Simulation summary

## amorphous InGaZnO4 quenched at 3 K/ps, O atom (neighbours Ga at 1.81 Å (which has 3 O), Zn at 1.96 Å (4 O), In at 2.20 Å (5 O); 1.99 Å from the defect) at an O vacancy (charge +1; the missing O was bonded to 3 Ga; nearest metals Ga at 1.8 Å, Ga at 2.0 Å, Ga at 2.4 Å, Ga at 2.8 Å and Zn at 3.4 Å)
HSE06 on r2SCAN geometries results
remark: not checked against measurements; a learned potential made the glass; this form is never the stable one in HSE06
¹⁷O isotropic hyperfine coupling constant: -28.4 MHz
¹⁷O hyperfine tensor eigenvalue closest to zero: -12.9 MHz
oxygen-17 principal hyperfine parameter A of intermediate magnitude: -13.6 MHz
principal ¹⁷O hyperfine coupling constant of largest magnitude: -58.5 MHz

## amorphous Ga-Zn-O with Ga:Zn = 5:1, O atom (neighbours Ga at 1.81 Å (which has 3 O), Ga at 1.88 Å (4 O), Ga at 1.97 Å (5 O); 1.94 Å from the defect) at an O vacancy (charge +1; the missing O was bonded to 3 Ga; nearest metals Ga at 1.7 Å, Ga at 1.7 Å, Ga at 1.9 Å, Ga at 3.2 Å and Zn at 3.3 Å)
LAK on r2SCAN geometries results
remark: not checked against measurements; a learned potential made the glass; this form is never the stable one in HSE06
¹⁷O isotropic hyperfine coupling constant: -47.3 MHz
¹⁷O hyperfine tensor eigenvalue closest to zero: -31.6 MHz
oxygen-17 principal hyperfine parameter A of intermediate magnitude: -31.9 MHz
principal ¹⁷O hyperfine coupling constant of largest magnitude: -78.5 MHz